Computed values

| Formula | Space group | System | Functional | Remark | Result |
|---|---|---|---|---|---|
| ordered Hf0.5Zr0.5O2 | Pc | substitutional Mg on the Hf site neighboring substitutional La on the Zr site, ordered mixed crystal | HSE06 | the host may rearrange around La_Zr–Mg_Hf(+2); the host may rearrange around La_Zr(+2); the host may rearrange around Mg_Hf(+1); a lower state of Mg_Hf(+1) may be missing | pairing energy for Fermi level at the host's own trapped hole's level (energy released on pairing) 1.05 eV |
| monoclinic HfO2 | - | H interstitial neighboring substitutional Ca on the Hf site | HSE06 | the host may rearrange around Ca_Hf(0) | pairing energy for neutral pair from neutral constituents (energy released on pairing) 4.55 eV |
| bixbyite In2O3 | Ia-3 | substitutional Si on the In site neighboring substitutional Si on the In site | HSE06 | - | pairing energy for Fermi level at the host's own trapped hole's level (energy released on pairing) 0.70 eV; pairing energy for Fermi level in the middle of the gap (energy released on pairing) 0.52 eV; pairing energy for Fermi level at the conduction band minimum (energy released on pairing) 0.52 eV; pairing energy for neutral pair from neutral constituents (energy released on pairing) 0.52 eV |
| Al1 N1 | - | substitutional Ti on the Al site neighboring substitutional Si on the Al site | HSE06 | - | pairing energy for Fermi level at the valence band maximum (energy released on pairing) -0.55 eV; pairing energy for Fermi level in the middle of the gap (energy released on pairing) -0.55 eV; pairing energy for Fermi level at the conduction band minimum (energy released on pairing) 0.67 eV; pairing energy for neutral pair from neutral constituents (energy released on pairing) 1.36 eV |